First-principles data

Within DFT-PBEsol, Al-Lu divacancy in Al3Lu in Pm-3m (remark: the same calculation in r2SCAN missed its lab check on diffusion in compounds; a lower path may exist) is found to have a migration energy of 1.82 eV and an activation energy for diffusion (formation + migration), stoichiometric crystal at 300 °C of 4.53 eV.